With r2SCAN on HSE06 geometries, we obtain for the vacancy–H complex (V_N–H_i) in beta-N4Si3 (charge +1, spin 1/2, on the N site with 3 Si at a mean 1.73 Å, about Cs symmetry, nucleus: N with 3 Si at 1.71 to 1.75 Å, 1.71 Å from the atom with the most spin, mean of 2 alike) (remark: this charge is never the stable one) a quadrupole coupling eQVzz/h of ¹⁴N of -2.21 MHz and a net spin on the atom (in its Voronoi cell) of 0.040 electrons.
Calculations on an O atom (bonded to 1 In and 2 Zn; 3.32 Å from the defect) at interstitial H (charge +1; as a hydroxyl; nearest metals Zn at 2.5 Å, Zn at 2.6 Å, Zn at 2.6 Å, In at 2.7 Å and In at 3.2 Å) in amorphous InGaZnO4 of low density (5.24 g/cm³) with HSE06 on r2SCAN geometries (remark: such values missed their lab check; a learned potential made the glass; includes a lasting rearrangement of the glass) yield a quadrupole coupling C_Q of ¹⁷O of 5.19 MHz.
Calculations on the rupture of the SiF-Si backbond by HF2⁻ in an aqueous medium at a dimer of Si(100) modeled as a Si9 cage with H termination (1 M etchant, 3 more waters treated explicitly, associative channel) with LC-ωPBE-D3(BJ)/SMD//B3LYP-D4 (remark: this method missed its lab check; no saddle was found, so a constrained structure stands in for it; in ωB97M-V/SMD it lies below a neighboring minimum, so is no barrier from that side) yield a Gibbs energy of the second transition state relative to the separated reactants (Si-Si breaks, 25 °C) of 84.4 kJ/mol.
With transition-state theory on r2SCAN+rVV10, we obtain for (2,4-dimethylpentadienyl)(ethylcyclopentadienyl)ruthenium adsorbed on Cu2O(100) with 5.6×10¹⁴ cm⁻² bridging OH (copper native oxide model) (1.43 nm² of surface per supercell) (remark: not checked against measurements; crowded by its periodic images) a Arrhenius activation energy of molecular desorption (250 °C) of 1.08 eV, a log10 of the prefactor of molecular desorption in s⁻¹ (250 °C) of 17.8, a log10 of the rate constant of molecular desorption in s⁻¹ (150 °C) of 5.0, a log10 of the rate constant of molecular desorption in s⁻¹ (250 °C) of 7.5, a log10 of the rate constant of molecular desorption in s⁻¹ (350 °C) of 9.1 and a log10 of the rate constant of molecular desorption in s⁻¹ (450 °C) of 10.3.